According to PET-OMat-S (machine-learned potential), a neutral In vacancy defect in In2STe2 (#8) (35-atom cell, from the pure elements) (remark: doubtful: the cell, or its vacuum, may be too small for this result) has an E_f of 2.5 eV. At the WC level, a neutral Pt-on-Zn antisite (9-fold site) in Pt2Zn3Sn2 (P63/mmc) (42-atom cell, from the pure elements) (remark: doubtful: it includes the strain energy of another functional's geometry) shows an E_f of 0.4 eV. According to DFT-r2SCAN, a neutral Tl-on-Zr antisite defect in TlCdZrF7 (#63) (40-atom cell, from the pure elements) has an E_f of 12.3 eV. According to MACE-MPA-0 (machine-learned potential), a neutral Pd-on-vanadium antisite defect (next to 8 Pd and 4 V) in V3Pd5 (#65) (32-atom cell, V-rich) has an E_f of 0.1 eV.